(101)-oriented Ir5V4W surface (P4/mmm), t_film = 10.8 Å by DFT (r2SCAN) (remark: doubtful: the cells may differ in a second way, such as a distortion that only some of them made, so their differences needn't come from the stated change) => surface energy per unit area 3.0 J/m2
CaCu6O8 (Fm-3m), neutral oxygen vacancy, supercell size: 30 atoms, reference: pure elements by r2SCAN+D4 => E_form 2.3 eV
Ba2IrNiZn6 (R-3m) by MACE-MPA-0 (machine-learned potential) => volume 22 Å³ per atom
HfN2Zn (I-42d), neutral nitrogen vacancy, 32 atoms/cell by DFT-PBEsol => total magnetization of the cell 0.949 μ_B, maximum spin magnetic moment on a single atom 0.053 μ_B
AlAuTa2, slab model of the (110) surface, approximately 8 Å thick, with Sn on the outermost Al sites by hybrid DFT (HSE06) => electron work function 4.4 eV
K2RuBr6 (C2/m), (001) surface, 11.8 Å film by DFT-PBEsol => density of states within about 0.2 eV of the Fermi energy 0.592 states/eV per atom, spin polarization near the Fermi level -99.74 %, maximum spin magnetic moment on a single atom 1.328 μ_B
Al2CaMg2N4 (Cm) by r2SCAN+D4 => low-frequency dielectric constant 15
IrRh8 (I4/mmm), (001) surface, 3.8 Å film by DFT (LDA) => electron work function 5.4 eV
In2TiZn (P4/mmm), cadmium substituting for zinc, 1 of 8 replaced by optB88-vdW (remark: doubtful: it includes the strain energy of another functional's geometry) => substitutional energy 0.2 eV
Te2Y6Zn (P-62m), selenium substituting for tellurium, 1 of 6 replaced by DFT (r2SCAN) => substitutional energy -0.1 eV
CoMoV2 (Fm-3m) by r2SCAN+rVV10 => density of states within about 0.4 eV of the Fermi energy 0.767 states/eV per atom, spin polarization near the Fermi level 43.53 %, maximum spin magnetic moment on a single atom 1.333 μ_B
Cu2HfPd5 (C2/m), neutral hafnium vacancy, supercell size: 32 atoms, reference: pure elements by hybrid DFT (HSE06) (remark: doubtful: it includes the strain energy of another functional's geometry) => E_form 5.2 eV
ordered Al0.5Ga0.5Se (Cm) by rVV10 (remark: doubtful: it relaxed to a cell whose proportions differ from the given one's by over 8%) => volume 26 Å³ per atom
stishovite (silica) (P4_2/mnm), selenium substituting for silicon, 1 of 8 replaced by DFT (r2SCAN) => a 4.260 Å, unit-cell parameter c 2.730 Å, average of the 6 shortest interatomic distances from the doping site 1.962 Å, change in cell volume per atom 5.965 %
CSbTi2 (R-3m) by r2SCAN+SOC => density of states within about 0.4 eV of the Fermi energy 0.785 states/eV per atom
ordered In0.25Ga0.75Te0.75Se0.25 (P3m1), bismuth substituting for selenium, 1 of 4 replaced by r2SCAN+rVV10 (remark: doubtful: the moment doesn't fit the electron count, so bands are partly filled on this k-mesh) => total magnetization of the cell 0.556 μ_B, maximum spin magnetic moment on a single atom 0.049 μ_B
(10-10)-oriented GaNiTi surface (P-62m), t_film = 5.8 Å by DFT-PBEsol => electron work function 4.3 eV
As2SbSe6 (C2/c) by DFT-PBEsol => bulk modulus B0 34 GPa
(100)-oriented AlCaPt surface (P4/nmm), t_film = 10.5 Å by hybrid DFT (HSE06) (remark: doubtful: it includes the strain energy of another functional's geometry) => surface energy per unit area 1.1 J/m2
Ag4EuIn8 (C2/m), neutral indium vacancy (site 2 of 4), supercell size: 26 atoms, reference: pure elements by DFT (r2SCAN) (remark: doubtful: it includes the strain energy of another functional's geometry) => E_form 0.3 eV
Ga5Ir6Ni, slab model of the (001) surface, approx. thickness: 13 Å, orientation: {110} (parent cubic basis) by hybrid DFT (HSE06) (remark: doubtful) => electron work function 5.0 eV
PtRuSnTi (Imm2) by MACE-MPA-0 (machine-learned potential) => GH 67.83 GPa, polycrystalline Young's modulus (Hill) 182.5 GPa, second-order elastic constant C11 264.4 GPa, second-order elastic constant C12 177.7 GPa, second-order elastic constant C13 147.8 GPa, second-order elastic constant C33 298.2 GPa
Ta (Im-3m), (001) surface, 4.9 Å film by DFT (r2SCAN) => surface energy per unit area 2.7 J/m2; vs observed: Ta (Im-3m): mean surface energy = 2.5 J/m² (solid-vapor, at the melting point)
ordered PdTeSe0.5S0.5, two-dimensional crystal by optPBE-vdW (remark: doubtful) => electron work function 6.1 eV